First-principles data

formula	symmetry	case	method	remark	result
anatase titanium dioxide	No. 141	Cl interstitial defect	r2SCAN	this charge state isn't settled	Bader charge of the Cl atom in charge state +5 1.75 e
dissociation of C<sub>3</sub>H<sub>7</sub>NO<sub>2</sub> into H⁺ and C<sub>3</sub>H<sub>6</sub>NO<sub>2</sub>⁻ in aqueous solution	-	ligand, in any protonation state: L-alaninate	LC-ωPBE-D3(BJ)/SMD//B3LYP-D4 with no outer waters and a literature proton hydration energy	the same calculation in ωB97M-V/SMD missed its lab check; the method's mean absolute error on like measurements is 3.8 log units	pKa (25 °C) 12.8
polar orthorhombic (Pca21) Hf<sub>0.5</sub>Zr<sub>0.5</sub>O<sub>2</sub> with Sc on 12.5% of the cation sites and compensating vacancies on 3.12% of the O sites	-	stress-free, one quasi-random Hf14Zr14Sc4O62 cell	r²SCAN+rVV10	-	average dynamical charge of Sc, Born (transverse) 3.93 e; average dynamical charge of Hf, Born (transverse) 5.19 e; average dynamical charge of Zr, Born (transverse) 5.29 e; average dynamical charge of O, Born (transverse) -2.62 e
molybdenum disilicide	No. 139	Ta<sub>i</sub> diffusion	RPBE on r²SCAN geometries	not checked against measurements; may not be converged with the cell's size	highest saddle-point energy along the Ta diffusion path relative to bulk Ta 8.59 eV
(0001) surface of graphite	-	one impact of a neutral 5 eV Ar atom, incident at 60° from the normal, on a line that passes 1.62 Å from C at the top and 0.99 Å from C at the top, slab at 0 K, at the moment of the greatest force on the projectile	RPBE on r²SCAN geometries	not checked against measurements; one trajectory, not a mean	PE vs. resting slab + distant projectile 1.12 eV
InAs	F-43m	Cd on In's site at the antiphase boundary on (110), after sliding sideways from the ideal structure, charge -1	r2SCAN	not checked against measurements	segregation energy at the site closest to the fault plane (negative = bound) 0.149 eV; segregation energy at the lowest-energy site near the fault (negative = bound) -0.062 eV
Li7Ge2	Cmmm	r2SCAN structure, axes c < a < b	r2SCAN	-	ballistic-limit conductance per cross-sectional area, current crossing the (001) plane 0.221 ×10¹⁵ S/m²; ballistic-limit conductance per cross-sectional area, current crossing the (100) plane 0.129 ×10¹⁵ S/m²; ballistic-limit conductance per cross-sectional area, current crossing the (010) plane 0.0643 ×10¹⁵ S/m²; ballistic-limit conductance per cross-sectional area, current crossing the (110) plane 0.112 ×10¹⁵ S/m²; ballistic-limit conductance per cross-sectional area, current crossing the (101) plane 0.211 ×10¹⁵ S/m²; ballistic-limit conductance per cross-sectional area, current crossing the (011) plane 0.214 ×10¹⁵ S/m²
Y-doped wurtzite Al<sub>0.67</sub>Sc<sub>0.33</sub>N with Y on 16.7% of cation sites	-	(0001) film at -2% biaxial strain, one quasi-random Al24Sc16Y8N48 cell	r²SCAN+rVV10	not checked against measurements	a lattice parameter 3.336 Å; unit-cell edge c 5.156 Å